Simulation summary

| Compound | Space group | System | lab value | Method | Work function [eV] |
|---|---|---|---|---|---|
| Ta3W2Al(103) slab | #123 | - | - | r2SCAN | 4.8 |
| tetrairon nitride(101) slab | #139 | - | - | r2SCAN | 3.7 |
| AgTe(100) slab | #225 | - | - | r2SCAN+rVV10 | 5.0 |
| CdIn(321) slab | #88 | - | - | r2SCAN | 3.9 |
| PtGa | P213 | (100) surface | - | r2SCAN | 4.6 |
| Hf6CN(11-22) slab | #163 | - | - | r2SCAN | 4.0 |
| TiSeS(100) slab | #216 | - | - | r2SCAN+rVV10 | 5.8 |
| WTc2H(110) slab | #71 | - | - | r2SCAN+rVV10 | 5.0 |
| hexagonal niobium disilicide(10-10) slab | - | - | NbSi2 (P6222): work function = 4.2 eV | r2SCAN | 4.0 |
| LaSnBi(021) slab | #63 | - | - | r2SCAN | 4.3 |
| CoGe2 | Cmce | (210) surface, no spin | - | r2SCAN | 4.8 |
| Sc3S4(0001) slab | #166 | - | - | r2SCAN | 5.5 |